First-principles data

According to PBEsol, a neutral vacant W site in ordered W₀.₂₅Mo₀.₇₅N (space group P-3m1) (32-atom simulation cell) (remark: doubtful: the average over energy may be far from the value at the Fermi level itself, and can even change the other way) has a density of electronic states g(E) within roughly 0.4 eV on either side of the Fermi level of 0.393 states/eV per atom.
At the vdW-DF-cx level, GeBi₂Te₄ (space group R-3m) shows a formation enthalpy of -0.21 eV/atom. Experiment gives it a formation enthalpy of -149.8 kJ/mol (298 K, EMF).
According to PBE, a neutral Au-on-Al antisite (site 2 of 3) in BaTaAu₄Al₄ (space group P4mm) (30-atom supercell, referenced to the pure elements) has an E_f of 0.31 eV.
According to LDA, a sheet of Si3H (with Br for the outermost H) has an E_vac − E_CBM of 4.76 eV.